Computed values

- MoO2Cl2 adsorbed on Si(100)-(2×1), with one Cl on each dimer atom, coverage 0.85 per nm², intact: RPBE-D3//r2SCAN+rVV10 (remark: not checked against measurements; at best metastable, as a reacted form is lower in r2SCAN+rVV10) adsorption energy, defined as E(adsorbate/surface) − E(surface) − E(free adsorbate) -0.30 eV
- formation of adsorbed 1,5-cyclooctadiene and H* from cyclo[CH2CH2CH2CHCH2CH2CHCH]* on Ru(0001), cod: 1,5-cyclooctadiene: harmonic transition-state theory on rev-vdW-DF2 (remark: this method missed its lab check on barriers) log₁₀ of the forward rate constant k_f (s⁻¹) at 200 °C 9.0, log₁₀ of the forward rate constant k_f (s⁻¹) at 300 °C 9.7, log₁₀ of the forward rate constant k_f (s⁻¹) at 400 °C 10.3, log10 of the reverse reaction rate per site in s⁻¹ at unit coverages and 300 °C 5.6
- InGaZnO4 quenched into the amorphous state at 270 K ps⁻¹, O atom (neighbours Ga at 1.86 Å (which has 4 O), Ga at 1.90 Å (4 O), Zn at 2.10 Å (4 O)), no defects, quench #8: r2SCAN ΔSCF (remark: not checked against measurements; a learned potential made the glass) O 1s binding energy relative to the average for oxygen in the defect-free film 0.78 eV
- OH-terminated α-cristobalite SiO2(101), 4.9 single SiOH/nm², reaction O-InMe2* + O3 → O-InMe(CH2-OOOH)* (oxidant's insertion; following O-H* + InMe3 → O-InMe2* + CH4; the grafted In is bonded to one O and one OH of the surface), surface cell area 1.63 nm²: ωB97M-V//r2SCAN+rVV10 (remark: not checked against measurements; an electron probably moves on adsorption; one determinant describes ozone poorly; the surface has already gained unpaired spins) activation energy from the adsorbed state 1.16 eV, overall barrier height, largest energy difference between any state and a later, higher one 1.16 eV
- the gas-phase dissociative ionization e⁻ + Ru(NMe2) → Ru⁺ + NMe2 + 2 e⁻: r2SCAN-D4//ωB97X-D3(BJ) (remark: not checked against measurements; an atom's spin-orbit lowering may be too small) E_th (thermochemical, 0 K) 9.81 eV
- monoclinic hafnium dioxide, Cr dopant on a Hf site, charge +1, spin 1/2, about C1 symmetry, nucleus: O with 1 Cr at 2.08 Å and 3 Hf at 2.17 to 2.44 Å, 2.08 Å from the atom with the most spin: DD-PBE0 on HSE06 geometries ¹⁷O A_iso 2.96 MHz, ¹⁷O anisotropic hfi parameter (A∥ − a)/2 5.12 MHz, eQV_zz/h at the ¹⁷O nucleus -3.57 MHz, Voronoi spin population of the atom -0.008 electrons
- (CH3)2NNH2 on Cu(111): optB88-vdW//rev-vdW-DF2 (remark: the same calculation in rev-vdW-DF2 missed its lab check on binding energies) harmonic Gibbs free energy of adsorption at 10 Pa and 200 °C 0.38 eV, harmonic Gibbs free energy of adsorption at 10 Pa and 300 °C 0.64 eV, harmonic Gibbs free energy of adsorption at 10 Pa and 400 °C 0.90 eV
- aqueous cleavage of the Si-O bond of SiF3-OAs(OH)2 (a cluster model of arsenic-doped oxide) by acid hydrolysis with H3O⁺, 1 M etchant, 3 more waters treated explicitly, associative channel: ωB97M-V/SMD//B3LYP-D4 (remark: this method missed its lab check; probably too high, as the hydronium must stay beside the bond) gas-phase electronic energy component of the Gibbs free energy of activation at 25 °C 11.7 kJ/mol, continuum solvation contribution to the Gibbs energy of activation at 25 °C -29.4 kJ/mol, zero-point correction to the Gibbs free energy barrier at 25 °C 11.4 kJ/mol, finite-temperature enthalpy correction to the Gibbs free energy barrier (without ZPVE) at 25 °C -9.9 kJ/mol, -TΔS term in the Gibbs free energy barrier at 25 °C 75.2 kJ/mol